| Formula | Case | Theory | Remark | Result |
|---|---|---|---|---|
| polar orthorhombic (Pca21) ZrO2 with Al on 12.5% of the cation sites and compensating vacancies on 3.12% of the O sites | (001) film at +2% biaxial strain, one quasi-random Zr28Al4O62 cell | r²SCAN+rVV10 | the polar phase is strongly distorted; a more distorted form of the stress-free polar phase is lower | average Born effective charge of Al 3.31 e; average Born effective charge of Zr 5.27 e; average Born effective charge of O -2.59 e |
| polar Pca2₁ HfO₂ with cation-site fractions of 6.25% Al and 3.12% W | stress-free, one quasi-random Hf29Al2WO64 cell | r²SCAN+rVV10 | - | average Born effective charge of Al 3.44 e; average Born effective charge of Hf 5.19 e; average Born effective charge of W 6.67 e; average Born effective charge of O -2.57 e |